HSE06 run on A-La₂O₃, Ge on the La site (Ge_La), charge 0, spin 1/2, about C3v symmetry, nucleus: La with 7 O at 2.39 to 2.74 Å, 5.78 Å from the atom with the most spin, mean of 3 alike (remark: this charge is never the stable one) finished: atomic spin population (Voronoi partitioning) = 0.001 electrons
HISS run on 4H-SiC, interstitial F adjacent to Mg on the Si site (Fᵢ–Mg_Si), on the hexagonal site of Si, net spin 0 μB at charge -1 and 1 μB at charge -2, in a metastable form at charge -1 (remark: a lower electronic state was found; one charge is never the lowest (negative U); from an extrapolated curve; such values missed their lab check) finished: relaxation energy in charge state -2, from the equilibrium geometry of charge state -1 = 5.90 eV
ωB97X-D3(BJ) run on the reactant complex of the gas-phase ligand exchange Al(C2H5)2(CH3) + Al(CH3)3 → Al(C2H5)(CH3)2 + Al(C2H5)(CH3)2, singlet finished: bond distance d_Al–C of the longer bond created by the reaction = 3.73 angstrom, Mayer BO of the longer Al-C bond created by the reaction = 0.00
optB88-vdW//rev-vdW-DF2 run on elementary step Mo(PF₃)₆* → Mo(PF₃)₅* + PF₃* on Mo(110) at an O precoverage of 6.8 nm⁻², 1.75 nm² cell (remark: this method puts whole depositions too far uphill; a bond is so stretched that an adsorbate may be little more than its pieces) finished: surface reaction energy ΔE, each adsorbate in its own cell = -0.55 eV
r²SCAN + Landauer transport run on Ag at the Σ9 (114)[1-10] symmetric tilt grain boundary in fcc Cu, substituting for Cu, 0.92 solute atoms per nm² (remark: this method missed its lab check on pure metals' clean boundaries; a lower structure may exist; may not be converged) finished: additional specific resistance due to the solute = 0.003 fΩ m², ASR (area-specific resistance) = 0.121 fΩ m², average electron reflection coefficient = 12.0 %, Landauer conductance per unit area = 0.9961 ×10¹⁵ S/m²
optB86b-vdW on r²SCAN geometries run on ScAl (Pm-3m), Si on Sc's site, rich limits set by the pure elements or spontaneous vacancies, ignoring other compounds (remark: not checked against measurements; may not be converged with the cell's size) finished: defect formation energy of dissolved Si, Sc-rich chemical potentials, bulk Si reference = 1.40 eV, defect formation energy of dissolved Si, Al-rich chemical potentials, bulk Si reference = 0.45 eV
r²SCAN+rVV10 run on GaF₃(011̄2) slab at its fivefold-coordinated site, top Ga atom (originally bonded to 5 F) carrying 2 C2H5 (the surface has 2 F fewer), 2.01 nm² cell (remark: a state may be metastable) finished: Ga Bader charge = 1.52 e, summed ligand Bader charge = -0.62 e, outward displacement Δz of the gallium atom = 2.42 angstrom, bond length from the Ga atom to its nearest bonded surface atom = 1.96 angstrom, number of remaining Ga–surface bonds = 2
PBE0-D3(BJ)//ωB97X-D3(BJ) run on gaseous CrO2(NMe2)2, name: bis(dimethylamido)dioxochromium (remark: not checked against measurements; the double hybrid and the other functionals disagree) finished: IP_vert = 7.74 eV, AIE = 7.41 eV, vertical electron affinity = 1.08 eV, electron affinity (adiabatic) = 1.99 eV, vertical electron detachment energy of the anion = 2.61 eV
rev-vdW-DF2 run on clean Al(111) surface, band of the torsion of CH3 bonded to C (mixed with the rock of CH3 bonded to C; one mode per cell) at the reacting site after the step Ru(dmbd)(CO)3 → Ru(dmbd)(CO)2* + CO* (dmbd = 2,3-dimethylbutadiene), 1.1 nm² cell (remark: not checked against measurements; the product may have lower forms) finished: absolute IR intensity A per cell (E-field perpendicular to the surface) = 0.3 km/mol
LAK on r²SCAN geometries run on gallium zinc oxide (amorphous, 5 Ga per 1 Zn), O atom (bonded to 3 Ga at 1.84 to 1.90 Å), defect-free, quenched sample 5 (remark: such values missed their lab check; a learned potential made the glass) finished: ¹⁷O C_Q = 5.48 MHz
PBEsol run on Si(100)-(2×1):H with one H bonded to each Si of every dimer, band of the antisymmetric Hf-N stretch of N bonded to two C and Hf (mixed with the rock of CH3 bonded to C; skeletal bend at N bonded to two C and Hf; one mode per cell) at the reacting site after the step Si-H* + Hf(NEt2)4 → Si-Hf(NEt2)3* + HNEt2, 1.2 nm² cell (remark: not checked against measurements; the product may have lower forms; rough, from few k-points) finished: infrared band strength per cell, summed over the two in-plane axes = 18 km/mol
optB86b-vdW run on bilayer of H-MoSTe (S-Mo-Te from the bottom) on H-MoSTe (Te-Mo-S from the bottom) in AbA BcB stacking, sites lettered from the bottom, anions in capitals (remark: not checked against measurements; sensitive to the choice of valence shells) finished: distance from the top atomic plane of the lower layer to the bottom atomic plane of the upper layer = 2.930 angstrom
r²SCAN+rVV10//rev-vdW-DF2 run on SiH3SiH2 adsorbed on Ni-terminated δ-Ni2Si(100) (axes b < a < c) precovered with 22.9 Ni per nm², 1.05 nm² cell (remark: the same calculation in rev-vdW-DF2 missed its lab check on clean surfaces; may include the slab's own magnetism; a pose with a barely broken bond is lower; an adsorbed state may be short-lived; a bond is so stretched that an adsorbate may be little more than its pieces) finished: change in adsorption energy relative to the clean surface (positive = weaker binding) = 0.15 eV
B3LYP-D4/C-PCM run on first transition state in the aqueous cleavage of the Si-N bond of Si(OH)3-NHSi(OH)3 (a cluster model of silicon nitride) by HO2⁻ (keeping its O-O bond), 3 further explicit waters, etchant at 1 mol/L, associative path; at this point: Si-O forms finished: silicon–nitrogen separation along the bond to the leaving group = 1.715 angstrom, magnitude of the unstable-mode frequency = 55 cm-1, length of the partially formed Si-O bond = 2.544 angstrom, angle between the forming bond and the leaving-group bond = 82 degrees
rev-vdW-DF2//r²SCAN+rVV10 run on fluorinated β-Ga2O3(010), with 11.6 F per nm², ligand transfer F* + SiF3Cl → Cl* + SiF4, which hands Cl to a top Ga atom (originally bonded to 3 F and 2 O), 1.37 nm² cell (remark: r2SCAN+rVV10 missed its lab check on barriers; a more strongly bound state lies off this path; includes a rearrangement after desorption; the barrier may be largely the molecule's release from another site; the surface is metastable, as it has a lower form) finished: maximum energy climb along the path through desorption, from any state to a later one = 0.45 eV
harmonic transition-state theory on r²SCAN+rVV10//rev-vdW-DF2 run on reaction Ir(EtCp)(chd)* → Ir(cyclo[C(CH2CH2)CHCHCHCH])(chd)* + H* on Ir(100), chd: 1,3-cyclohexadiene (remark: the same calculation in rev-vdW-DF2 missed its lab check on barriers) finished: log10 of the reactive sticking coefficient at 300 °C = 0.0